DFT results

Q: What does PET-MAD-S 1.6 (machine-learned potential) give for orthorhombic Mg3PbSe2Te2 (space group Amm2, No. 38)?
A: The incompressibility is 35 GPa.

Task: estimate the optB86b-vdW result for trigonal BaLu2Se3 (barium lutetium selenide) (space group P-3m1, No. 164).
Answer: volume per atom 25.5 Å^3/atom

Q: What does MACE-MPA-0 (machine-learned potential) give for Pd5AlGe (space group P4/mmm)?
A: The incompressibility is 154 GPa.

Q: What does SOGGA give for tetragonal Mg2WRh3 intermetallic (space group P4/mmm, No. 123)?
A: The computed energy gap is 0.00 eV.

Task: estimate the sX-LDA result for scheelite-type SrMoO4 (space group I41/a) (+0.75% biaxial strain in the (001) plane).
Answer: computed energy gap 5.04 eV

Task: estimate the MACE-MPA-0 (machine-learned potential) result for tetragonal CaFe2Al3 intermetallic (space group P4/mmm, No. 123) (applied [110]–[001] shear of +1.12%) (remark: without LO-TO splitting).
Answer: highest Γ-point phonon frequency 279 cm^-1

Task: estimate the hybrid DFT (HSE06) result for tetragonal Zr2TiC3 (zirconium titanium carbide) (space group I4/mmm, No. 139) (remark: doubtful: it includes the strain energy of another functional's geometry).
Answer: E_form -0.93 eV per atom

Q: What does EAM (force field) give for trigonal Cu3PtNi2 intermetallic (space group P3m1, No. 156)?
A: The volume per atom is 11.9 Å^3/atom.